crystal, space group, method, remark, me* [m0]
orthorhombic BAl₃P₃As, Pmm2, PBEsol+D3, -, 0.37
monoclinic AgAuS, P2₁/m, LDA, doubtful: the gap is so narrow that the bands may be inverted, 0.07
Ca2Cu4SeS3, Cm, r2SCAN+rVV10, -, 0.21
monoclinic MgHfF₆, C2/m, r2SCAN+D3(BJ)-ATM, -, 0.60
triclinic AgAlP₂Se₅S, P1, BEEF-vdW, -, 0.25
GaSBr, Pmn21, rVV10, -, 0.28
triclinic BeAl₂TeSe₃, P1, r2SCAN, -, 0.35
triclinic Cu₄Zn₂SiGeSe₅S₃, P1, r2SCAN, -, 0.16
PbAs2Te4, R-3m, optB88-vdW, doubtful: the gap is so narrow that the bands may be inverted, 0.09
monoclinic Sr₃VO₄, P2/c, HISS, -, 0.67
orthorhombic Mg₅HgO₆, Amm2, r2SCAN, -, 0.36
Mg2Cd4Se5Te, P3m1, HSE06, -, 0.15
monoclinic Cd₂PCl₂, C2/m, r2SCAN, -, 0.37
tetragonal RbKMgCl₄, I4mm, PBEsol, -, 0.40
tetragonal MgCdPb₂P₄, I4̄, r2SCAN, -, 0.04
orthorhombic Be₂Cd₂STe₃, Pmm2, BLYP+D4, -, 0.16
K2Li2ZrSe4, C2/m, r2SCAN, doubtful, 0.51
monoclinic Ca₃Al₂GaSi₂NbO₁₄, C2, r2SCAN+D3(BJ), doubtful, 2.43
rhombohedral CsRbSn₂Br₆, R32, LDA, -, 0.21
tetragonal AgPN₂, I4̄2d, LDA+U, -, 0.53
orthorhombic Sr₃SSe₂, Immm, TASK, doubtful, 0.41
trigonal SrTiP₂O₈, P3̄, r2SCAN, doubtful, 3.78
monoclinic BeMn₃Te₄, Cm, HSEsol, doubtful, 0.55
rhombohedral Sc₄Al₃N₇, R3m, PBEsol, doubtful: the gap is so narrow that the bands may be inverted, 0.34